DFT results

PBEsol run on MgCd3S4 [P-43m] finished: mean electronic relative permittivity = 5.612, long-wavelength refractive index (mean over directions) = 2.369, birefringence (extraordinary less ordinary index) = 0.000
PBEsol run on SrSnS3 [Pnma] (remark: doubtful) finished: mean electronic relative permittivity = 9.846, long-wavelength refractive index (mean over directions) = 3.138
PBEsol run on RbScSe2 [R-3m] finished: mean electronic relative permittivity = 6.708, long-wavelength refractive index (mean over directions) = 2.590
PBEsol run on Rb2AcYS4 [P2/m] finished: mean electronic relative permittivity = 4.779, long-wavelength refractive index (mean over directions) = 2.186
r2SCAN+D3(BJ) run on Ba2Ga2TaNbO10 [P-1] finished: mean electronic relative permittivity = 4.188, long-wavelength refractive index (mean over directions) = 2.046
r2SCAN run on CsKZrF6 [P312], biaxially strained by -1.5% in the (10-10) plane finished: mean electronic relative permittivity = 1.887, long-wavelength refractive index (mean over directions) = 1.374
AK13 run on CdCN2 [R-3m], +2.4% shear strain between [11-20] and [1-100] finished: mean electronic relative permittivity = 3.888, long-wavelength refractive index (mean over directions) = 1.972
PBEsol run on Sr3Lu2Ag2O5Se2 [I4/mmm], in the Sr3Sc2Ag2O5Se2 lattice (remark: doubtful) finished: mean electronic relative permittivity = 6.055, long-wavelength refractive index (mean over directions) = 2.461
r2SCAN+D3(BJ)-ATM run on Si3P4 [P31c] (remark: doubtful) finished: mean electronic relative permittivity = 11.39, long-wavelength refractive index (mean over directions) = 3.375
PBEsol run on Al5PAs4 [R3m] (remark: doubtful: two programs disagree under PBEsol) finished: mean electronic relative permittivity = 9.250
PBEsol run on In2AlGaS4 [C2] finished: mean electronic relative permittivity = 7.629, long-wavelength refractive index (mean over directions) = 2.762
PBEsol run on RbLiMgSe2 [I-4m2] finished: mean electronic relative permittivity = 4.351, long-wavelength refractive index (mean over directions) = 2.086, birefringence (extraordinary less ordinary index) = -0.082
PBEsol run on Na4RaP2 [R-3m] (remark: doubtful) finished: mean electronic relative permittivity = 8.784, long-wavelength refractive index (mean over directions) = 2.964
r2SCAN run on rocksalt barium selenide finished: mean electronic relative permittivity = 4.752, long-wavelength refractive index (mean over directions) = 2.180, birefringence (extraordinary less ordinary index) = 0.000; vs experiment: electronic permittivity 4.97 (rock-salt), refractive index 2.268 (cubic, at 589 nm, 298 K)
r2SCAN run on In2TeS5 [P1] finished: mean electronic relative permittivity = 5.859, long-wavelength refractive index (mean over directions) = 2.421
r2SCAN+D3(BJ)-ATM run on ScAgSe2 [R3m], uniaxially strained by -1.5% along [0001] finished: mean electronic relative permittivity = 8.417, long-wavelength refractive index (mean over directions) = 2.901